Computed values

Calculations on C_i near SiO2/4H-SiC on the polar (0001) and (0001̄) faces (model 3) (3.6 Å into the 4H-SiC from interface 2, the C face, (000-1), of 4H-SiC against SiO2, bonded to 1 C + 3 Si at charge +2, bonded to 1 C + 3 Si at charge -2) with DFT-HSE06 (remark: one site in one model; includes a wider rearrangement of the stack; not converged with the cell's size; its depth differs with its charge; this method missed its lab check) yield an optical transition level for charge -1 → -2 above E_V of 4H-SiC of 3.17 eV, a Franck-Condon relaxation energy in charge state -2 after the vertical transition from -1 of 0.69 eV, an optical transition level for charge -2 → -1 above E_V of 4H-SiC of 1.80 eV, a Franck-Condon relaxation energy in charge state -1 after the vertical transition from -2 of 0.68 eV and a total mass-weighted displacement, -1/-2 of 2.2 amu^½ Å.

Calculations on interstitial C near the interface of Al2O3 on 4H-SiC(0001) (3.1 Å into the amorphous Al2O3 from interface 1, the Si face, (0001), of 4H-SiC against Al2O3, bonded to 1 Al + 2 O at charge +2, bonded to 4 Al at charge -4) with DFT-HSE06 (remark: one site in one model; a metastable level; its depth differs with its charge; this method missed its lab check; includes rebonding) yield an optical transition level for charge +2 → +1 above E_V of 4H-SiC of 2.75 eV, a Franck-Condon relaxation energy in charge state +1 after the vertical transition from +2 of 1.65 eV and a total mass-weighted displacement, +2/+1 of 3.9 amu^½ Å.